{"formula": "InGaZnO4 in non-crystalline form", "case": "reaction Zn-O + H2O → Zn-OH + H-O of one molecule with one Zn-O bond, at one 1.97 Å bond picked for a low transition state, with the attacked Zn bonded to 4 O, and the leaving O to 2 Zn and 2 In at angles of 84°, 113° and 166° to the bond", "xc": "r2SCAN+rVV10", "remark": "barely checked against measurements; a learned potential made the glass; other bonds change too; probably about 0.2 eV too low, to judge by coupled cluster on molecules; the search is unsure in glasses with a metal; includes the molecule's move from another atom, where it may react more easily; the attacked bond doesn't fully break", "activation barrier (from the molecule's lowest state beside the bond) [eV]": 0.29}
{"formula": "O(2×2)/Ru(0001) surface with hcp-site O at 1/4 ML coverage", "case": "S atom (bonded to H and C, and to Ru of the surface; donating an H bond to O) of intact adsorbed MeSH, coverage 0.99 per nm²", "xc": "r2SCAN ΔSCF on r2SCAN+rVV10 geometries", "remark": "its lab check passed, but had no case like this", "core-level S 2p3/2 binding energy (from the Fermi level, calibrated to one measured line) [eV]": 163.44}
{"formula": "surface-bound CHCHCHCC on silicon-terminated CoSi2(111)", "xc": "RPBE//rev-vdW-DF2", "remark": "the same calculation in rev-vdW-DF2 missed its lab check", "formation energy (against CH4(g) and H2(g)) [eV]": 8.18}
{"formula": "hydrogenated amorphous silicon carbide (a-SiC:H, 42 at.% H, Si40C44H60 cell)", "case": "one Ne atom, at one cell's bottleneck, in a ring of 12 Si and 12 C atoms, centred 1.52 Å from the nearest atom of the undisturbed glass, closest contact Ne to H 1.95 Å, at the transition state", "xc": "r2SCAN+rVV10", "remark": "the glass is a bond-switching model", "Bader charge of Ne [e]": -0.06, "largest displacement of an atom of the glass [Å]": 0.50, "strain energy of the glass [eV]": 0.37}
{"formula": "Al2SiO5 in non-crystalline form", "case": "reaction Si-O + H2O → Si-OH + H-O of one molecule with one Si-O bond, at one 1.61 Å bond picked as typical, with the attacked Si bonded to 4 O, and the leaving O to 2 Si at an angle of 144° to the bond", "xc": "PBE0-D3(BJ) on r2SCAN+rVV10 geometries", "remark": "barely checked against measurements; a learned potential made the glass; other bonds change too; probably about 0.2 eV too low, to judge by coupled cluster on molecules; the search is unsure in glasses with a metal; the highest of 2 saddles; a higher saddle may lie on the way", "transition-state energy (relative to the free gas and the empty glass) [eV]": 1.35}
{"formula": "VOCl3 adsorbed on the bare (111) facet of Cu", "case": "coverage 1.14 per nm², intact", "xc": "r2SCAN+rVV10", "net Bader charge on the adsorbate [e]": -0.86, "work function change on adsorption [eV]": 0.86, "magnitude of the adsorbate's Hirshfeld spin moment [μB]": 1.06}
{"formula": "sapphire (alumina)", "case": "(H_i–H_i) defect complex, charge +2, C1 symmetry, local vibrational mode: the highest of 6, mainly a stretch of O-H", "xc": "PBEsol at r2SCAN's lattice", "remark": "rough, as the stretch pulls hard on its neighbours", "harmonic wavenumber [cm-1]": 3002}
{"formula": "t-phase HfO2 (space group P42/nmc) with 6.25 cation% Ce", "case": "clamped to the polar phase's (001) plane at 0% biaxial strain, in its own lowest orientation, one quasi-random Hf30Ce2O64 cell", "xc": "DFT-r2SCAN", "remark": "the same calculation in r2SCAN+rVV10 missed its lab check; the tetragonal cell has distorted in this method", "energy relative to the polar Pca21 film [meV per formula unit]": 68.1}
{"formula": "BaAg2", "sg": "P6/mmm", "case": "r2SCAN structure", "xc": "HSE06 + Boltzmann transport with a constant mean free path", "remark": "the same calculation in r2SCAN missed its lab check", "apparent carrier density from the size of the mean Hall coefficient at 295 K [×10²² cm⁻³]": 0.851, "Hall mobility at 295 K per nm of mean free path [cm²/(V s)]": 3.32}
{"formula": "bare AlN(10-10)", "case": "ordered monolayer of the thiol C12H26S (R-SH → RS* + H*, R = dodecyl, H* on a surface anion), 4.32 molecules per nm², 2 per cell", "xc": "optB88-vdW on rev-vdW-DF2 geometries", "remark": "this kind of calculation missed its lab check; such changes were mostly too negative", "change in work function on coating (the step in the vacuum level, with no band bending) [eV]": -0.41}
{"formula": "WN(0001)/w-GaN(0001)/WN(0001) junction in short circuit with W termination of both electrodes", "case": "8 cation planes thick, NiAs-type WN strained to fit the film, single domain, planes counted from the interface that the polarization points away from", "xc": "r2SCAN+rVV10", "remark": "not checked against measurements; an interface reacted", "density of states at the Fermi level in cation plane 7 [per eV per cation]": 0.010, "density of states at the Fermi level in cation plane 8 [per eV per cation]": 0.097}
{"formula": "clean (001) face of TiSi2 in the C54 structure", "case": "surface Ti atom (bonded to H and 7 Si, and to C of the adsorbate; level with the adsorbate-free surface's top heavy atom) beside intact adsorbed SiMe3(NHSiMe3), coverage 0.64 per nm²", "xc": "PBEsol ΔSCF on r2SCAN+rVV10 geometries", "remark": "its lab check passed, but had no case like this; the thin slab distorts; the surface is metastable, as it has a lower form; its calibration, in a metal, may not carry over; a bond of the surface opens", "core-level Ti 2p3/2 binding energy (from the Fermi level, calibrated to one measured line) [eV]": 453.88}
{"formula": "interstitial Ru in a-Si:H with 10 at.% H", "case": "charge +2, Fermi level at mid-gap, mean over cells' lowest sites", "xc": "r2SCAN+rVV10 on r2SCAN geometries", "remark": "not checked against measurements; a learned potential made the glass; charge or spin leaves the guest in some cells; the glass settled further in some cells", "solution energy (against bulk Ru) [eV]": 0.58, "solution energy (against a free Ru atom) [eV]": -6.09}
{"formula": "the gas-phase reaction Ta(NtBu)(NEt2)3 + HF → Ta(NtBu)F(NEt2)2 + HNEt2", "xc": "r2SCAN-D4//PBE0-D3(BJ)", "remark": "not checked against measurements", "reaction enthalpy at 298 K [kJ/mol]": -101.5}
{"formula": "the gas-phase reaction Cd(NMe2)2 → CdH(NMe2) + MeN=CH2", "xc": "ωB97M(2)//PBE0-D3(BJ)", "remark": "not checked against measurements", "activation enthalpy at 298 K (one step) [kJ/mol]": 175.8}
{"formula": "α-cristobalite SiO2(101) terminated by 4.9 non-geminal single silanol groups per nm²", "case": "reaction O-SiH3* + H2O2 → O-SiH2(OOH)* + H2 (co-reactant's ligand exchange; following O-H* + SiH3(NiPr2) → O-SiH3* + HNiPr2; the grafted Si is bonded to one O of the surface), 1.63 nm² cell", "xc": "RPBE//r2SCAN+rVV10", "remark": "r2SCAN+rVV10 missed its lab check on barriers; a lower path may exist", "activation barrier (from the adsorbed state) [eV]": 1.45, "transition-state energy (relative to the separated reactants) [eV]": 1.11, "reverse barrier (from the adsorbed products) [eV]": 1.66}
{"formula": "hydroxylated monoclinic ZrO2(-111) with 4.5 bridging OH nm⁻²", "case": "reaction O-[C4H12NSi]* + Zr(NMe2)4 → O-Zr(NMe2)3* + [C4H12NSi]NMe2* (Zr(NMe2)4 = tetrakis(dimethylamido)zirconium) at a full inhibitor layer of bis(dimethylamino)dimethylsilane (bound by SiMe2(NMe2)2 + H* → SiC4H12N* + C2H7N; 2.3 per nm²), 1.33 nm² cell, gas at 10 Pa", "xc": "transition-state theory on r2SCAN+rVV10", "remark": "not checked against measurements; from a constrained structure, not a true saddle; the final products' energy is unknown; the reference layer relaxed to a lower form; with estimated vibrations", "log10 of the net rate per site in s⁻¹, ignoring competing reactions (150 °C)": -47.7, "log10 of the net rate per site in s⁻¹, ignoring competing reactions (250 °C)": -40.1, "log10 of the net rate per site in s⁻¹, ignoring competing reactions (350 °C)": -35.0}
{"formula": "the gas-phase dissociative electron attachment e⁻ + Ag(Me-amd) → Ag + Me-amd⁻", "case": "Me-amd: N,N'-dimethylacetamidinato", "xc": "ωB97M-V//ωB97X-D3(BJ)", "remark": "not checked against measurements", "thermochemical threshold energy at 0 K [eV]": 0.34}
{"formula": "water-induced Si–O bond rupture in a low-κ organosilicate modeled as a Si(CH3)2F-OSiH3 cluster in aqueous solution", "case": "3 further explicit waters, in pure water, associative path", "xc": "DLPNO-CCSD(T)/CBS//B3LYP-D4 plus ωB97M-V/SMD solvation", "remark": "this method missed its lab check; the change with temperature is unreliable; a lower path may exist", "log10 of the Eyring rate per bond in s⁻¹ (80 °C, in pure water)": -6.6, "log10 of the Eyring rate per bond in s⁻¹ (160 °C, in pure water)": -4.7}
{"formula": "monoclinic HfO2", "sg": "P21/c", "case": "interstitial Mo, net spin 0 μB at charge 0 and 1 μB at charge -1, in a metastable form at charge 0", "xc": "r2SCAN + one-dimensional multiphonon theory with HSE06 coupling", "remark": "a lower electronic state was found; such values missed their lab check badly, and real capture can be far faster", "direct multiphonon capture cross-section at 300 K (electron capture at charge 0) [cm²]": 1.3e-16}
{"formula": "bare (111) slab of bixbyite-phase In2O3", "case": "Si atom (in C3H9Si; bonded to 3 C, and to O of the surface) of the adsorbed product of the step SiMe3(NMe2) → SiMe3* + NMe2*, coverage 0.56 per nm²", "xc": "r2SCAN+rVV10", "remark": "the product may have lower forms", "shortest bond length Si-C [Å]": 1.86, "longest bond length Si-C [Å]": 1.88, "bond length Si-O (to the surface) [Å]": 1.68, "height above the adsorbate-free surface's top heavy atom [Å]": 1.8}
{"formula": "gaseous Hf(OtBu)3", "case": "name: tris(tert-butoxo)hafnium", "xc": "B2GP-PLYP-D3(BJ)//ωB97X-D3(BJ)", "remark": "not checked against measurements", "vertical ionization energy [eV]": 5.84, "adiabatic ionization energy [eV]": 5.54, "vertical electron affinity [eV]": 0.33, "adiabatic electron affinity [eV]": 0.39, "anion vertical detachment energy [eV]": 0.45}
{"formula": "aqueous [Au(SO4)(H2O)]⁻", "case": "linear, singlet, ligand bound by 1 sulfuryl O; ligand, in any protonation state: sulfate", "xc": "ωB97M-V/SMD//B3LYP-D4 with no outer waters", "Wiberg bond order from Au to the ligand's sulfuryl O": 0.40, "Wiberg bond order from Au to water": 0.29}
{"formula": "non-crystalline In-Zn oxide of metal composition In:Zn = 1:3", "case": "O atom (bonded to 4 Zn at 1.94 to 2.28 Å), defect-free, quenched sample 4", "xc": "DFT-r2SCAN", "remark": "such values missed their lab check; a learned potential made the glass", "quadrupole coupling C_Q of ¹⁷O [MHz]": 3.48, "field-gradient asymmetry η": 0.84}